| Compound | Space group | System | Method | Result |
|---|---|---|---|---|
| Zr2Se | Pnnm | (110) surface, ending in Zr2Se over Zr and, on the other side, ending in Se over Zr | r2SCAN | average surface formation energy 1.38 J/m²; isotropic part of the mean tensile surface stress 1.4 N/m |
| Y₅Ni₂Bi(001) slab | No. 140 | Bi termination above 2 Y and, on the other side, 2 Y termination above YNi₂ | r2SCAN | average surface formation energy 0.82 J/m²; isotropic part of the mean tensile surface stress 0.4 N/m |
| MgCd₃O₄(110) slab | No. 215 | MgCdO₂ termination above O and, on the other side, O termination above 2 Cd | r2SCAN | average surface formation energy 1.04 J/m²; energy of filled surface states above the top of the valence band 0.26 eV; isotropic part of the mean tensile surface stress -0.7 N/m |
| ZrAl₈C₇(0001) slab | No. 166 | Al termination above C, Al and C | r2SCAN | average surface formation energy 1.20 J/m²; isotropic part of the mean tensile surface stress 2.6 N/m |
| Au₂InGa(001) slab | No. 11 | Ga termination above Au and, on the other side, In termination above Au | r2SCAN | average surface formation energy 0.75 J/m²; isotropic part of the mean tensile surface stress -0.3 N/m |
| Ba₃Al₂SnSi(101) slab | No. 44 | Al termination above Al and Ba and, on the other side, Ba termination above Sn | r2SCAN | average surface formation energy 0.78 J/m²; isotropic part of the mean tensile surface stress 0.9 N/m |
| La₅Ti₅O₁₇(110) slab | No. 58 | O termination above O (out of Ti₂O₄), La, half a plane of O, half a plane of O and Ti and, on the other side, half a plane of O termination above half a plane of O, Ti₂O₃ (out of Ti₂O₄), O, 2 La and Ti₂O₄ | r2SCAN | average surface formation energy 1.32 J/m²; isotropic part of the mean tensile surface stress 1.6 N/m |
| half-Heusler ScNiBi(111) slab | - | Bi termination above Ni and, on the other side, Sc termination above Ni | r2SCAN | average surface formation energy 1.53 J/m²; isotropic part of the mean tensile surface stress 1.2 N/m |
| ThRu4P12 | Im-3 | (110) surface, ending in P over 2 P and, on the other side, ending in 2 P over Ru2P2 | r2SCAN | average surface formation energy 1.74 J/m²; isotropic part of the mean tensile surface stress 0.2 N/m |
| Sr4AgF10 | R-3m | (01-18) surface, ending in F over F and Sr and, on the other side, ending in F over Sr | r2SCAN | average surface formation energy 0.45 J/m²; isotropic part of the mean tensile surface stress 1.1 N/m |
| YIr₂Si₂(001) slab | No. 129 | half a plane of Y termination above Ir and, on the other side, half a plane of Y termination above Si | r2SCAN | average surface formation energy 1.98 J/m²; isotropic part of the mean tensile surface stress 1.7 N/m |
| SrAg₂Ge₂(101) slab | No. 139 | Sr termination above Ag and, on the other side, Ag termination above Ge | r2SCAN | average surface formation energy 0.95 J/m²; isotropic part of the mean tensile surface stress 0.3 N/m |